{"compound": "K2MgCrF6", "space_group": "P4/mbm", "method": "r²SCAN+U", "ρ [g/cc]": 3.28, "signed distance to the hull of all other phases (positive above) [meV per atom]": 37}
{"compound": "Cs2KBiCl6", "space_group": "P21/c", "method": "r²SCAN+rVV10", "net magnetization [Bohr magnetons per atom]": 0.0}
{"compound": "Cu2HfGa", "space_group": "Fm-3m", "method": "DFT (r2SCAN)", "ρ [g/cc]": 10.77, "atomization energy per atom [eV per atom]": 4.53, "density of states at the Fermi level [per eV per atom]": 0.27}
{"compound": "Al2SiO2N2", "space_group": "Pm", "method": "DFT (r2SCAN)", "ρ [g/cc]": 3.08, "atomization energy per atom [eV per atom]": 6.11, "measured": "Al2SiO2N2 (phase not stated): density = 3.1 g/cm³"}
{"compound": "γ-Ca2SiO4", "space_group": "Pnma", "method": "DFT (r2SCAN)", "net magnetization [Bohr magnetons per atom]": 0.0}
{"compound": "La4Ti3O9S3", "space_group": "P4/nmm", "method": "r²SCANh", "enthalpy of formation [eV per atom]": -3.3}
{"compound": "ThHfTa2C4", "space_group": "R-3m", "system": "spin polarisation off", "method": "DFT (r2SCAN)", "ρ [g/cc]": 13.16, "atomization energy per atom [eV per atom]": 8.04, "density of states at the Fermi level [per eV per atom]": 0.227}
{"compound": "ThAs2", "space_group": "P4/nmm", "method": "DFT (PBE)", "net magnetization [Bohr magnetons per atom]": 0.0}